DFT results

rhombohedral ordered K₁.₅Li₁.₅P [R3̄m]
functional: r2SCAN+rVV10
ΔE_f: -0.6 eV atom⁻¹

orthorhombic CaMgTe₂ [Pna2₁]
functional: r²SCAN
mean atomic volume: 36 Å³/atom

tetragonal ZrTlGeTe [P4/nmm]
functional: r²SCAN
ΔE_f: -0.7 eV atom⁻¹

rhombohedral ScHfAsTe [R3m]
functional: r²SCAN
mean atomic volume: 22 Å³/atom